## solid Rh(C8H12)(C9H7) (C8H12 has SMILES CC1=C(C)C(C)=C1C, C9H7 has SMILES c1cc[c-]2cccc2c1), molecular crystal, space group P21, 2 formula units per primitive cell, hypothetical packing copied from the Co analogue
rev-vdW-DF2 results
remark: this method missed its lab check on differences between like compounds
zero-point contribution to ΔH<sub>sub</sub>: -3.9 kJ/mol

## solid Hf(C4H9Se)2(C5H5)2 (C4H9Se has SMILES CC(C)(C)[Se-]), molecular crystal, space group P41212, 4 formula units per primitive cell, hypothetical packing copied from the Zr analogue
rev-vdW-DF2 results
remark: this method missed its lab check on differences between like compounds
zero-point contribution to ΔH<sub>sub</sub>: -4.4 kJ/mol

## solid Ga(PMe3)H3, molecular crystal, sp. gr. P21/m, Z(primitive) = 2
rev-vdW-DF2 results
remark: this method missed its lab check on differences between like compounds
zero-point contribution to ΔH<sub>sub</sub>: -4.8 kJ/mol

## transfer of 2 WOCl<sub>4</sub> units from the solid to the gas phase as W<sub>2</sub>Cl<sub>8</sub>O<sub>2</sub>, chain structure, space group I4, 1 formula unit per primitive cell
rev-vdW-DF2 results
remark: this method missed its lab check on differences between like compounds
zero-point contribution to ΔH<sub>sub</sub>: -4.4 kJ/mol

## Re<sub>2</sub>(CO)<sub>10</sub>(s) → Re<sub>2</sub>(CO)<sub>10</sub>(g), molecular crystal, sp. gr. C2/c, Z(primitive) = 2
rev-vdW-DF2 results
remark: this method missed its lab check on differences between like compounds
zero-point contribution to ΔH<sub>sub</sub>: -3.7 kJ/mol

## the sublimation Cu4(C3F5O2)4(s) → Cu4(C3F5O2)4(g) (C3F5O2 has SMILES O=C([O-])C(F)(F)C(F)(F)F), molecular crystal, space group P-1, 2 formula units per primitive cell, an ordered model of a disordered crystal
rev-vdW-DF2 results
remark: this method missed its lab check on differences between like compounds; the crystal's bond lengths may be wrong, to judge by measurements
zero-point contribution to ΔH<sub>sub</sub>: -1.4 kJ/mol

## sublimation Cu2(C7H12N3)2(s) → Cu2(C7H12N3)2(g) (C7H12N3 has SMILES C1CN=C2[N-]CCCN2C1), molecular crystal, sp. gr. P21/c, Z(primitive) = 2
rev-vdW-DF2 results
remark: this method missed its lab check on differences between like compounds
zero-point contribution to ΔH<sub>sub</sub>: -1.2 kJ/mol

## the sublimation 1/2 Rh2(C11H19N2)4(s) → RhC22H38N4(g) (C11H19N2 has SMILES CC(C)(C)c1cc(C(C)(C)C)[n-]n1), molecular crystal, space group C2/c, 2 formula units per primitive cell
rev-vdW-DF2 results
remark: this method missed its lab check on differences between like compounds
zero-point contribution to ΔH<sub>sub</sub>: -6.3 kJ/mol

## sublimation 1/2 Zr2(C6H18N4Si)2(NMe2)4(s) → ZrC10H30N6Si(g) (C6H18N4Si has SMILES CN(C)[Si]([N-2])(N(C)C)N(C)C), molecular crystal, sp. gr. C2/c, Z(primitive) = 2
rev-vdW-DF2 results
remark: this method missed its lab check on differences between like compounds
zero-point contribution to ΔH<sub>sub</sub>: -4.1 kJ/mol

## sublimation 1/2 Ga2(OSiMe3)2Cl4(s) → GaC3Cl2H9OSi(g), molecular crystal, space group P21/c, Z = 2 in the primitive cell, hypothetical structure based on the Al analogue
rev-vdW-DF2 results
remark: this method missed its lab check on differences between like compounds
zero-point contribution to ΔH<sub>sub</sub>: -4.2 kJ/mol

## GeH<sub>4</sub> crystal, molecular crystal, P212121, Z = 4 (primitive cell)
rev-vdW-DF2 results
remark: this method missed its lab check on differences between like compounds
zero-point contribution to ΔH<sub>sub</sub>: -2.6 kJ/mol

## solid C3H9NOSi (SMILES CC(C)=NO[SiH3]), molecular crystal, sp. gr. P21/c, Z(primitive) = 4
rev-vdW-DF2 results
remark: this method missed its lab check on differences between like compounds
zero-point contribution to ΔH<sub>sub</sub>: -5.0 kJ/mol